Computed values

| Crystal | Space group | Method | Remark | Result |
|---|---|---|---|---|
| Na2MnF5 | P2_1/c | hybrid DFT (HSE06) | - | largest sphere-integrated Mn moment magnitude 3.29 μ_B |
| Pm6ReO12 | R-3 | hybrid DFT (HSE06) | 4f moments left out | largest sphere-integrated Re moment magnitude 0.47 μ_B |